DFT results

Calculations on tetragonal zinc dibromide (I41/acd, No. 142) with hybrid DFT (HSE06) yield an electronic permittivity of 3.35, a refractive index of 1.83, a birefringence of 0.018, a reflectance below the gap of 0.086 and an electronic polarisability of 8.97 Å³ per formula unit. When ZnBr2 (I41/acd) is measured, the refractive index is 1.818 (at 589 nm).
With hybrid DFT (HSE06), we obtain for monoclinic GdCuS2 (P21/c, No. 14) an electronic permittivity of 7.57, a refractive index of 2.75, a birefringence of 0.091, a reflectance below the gap of 0.218 and an electronic polarisability of 12.4 Å³ per formula unit.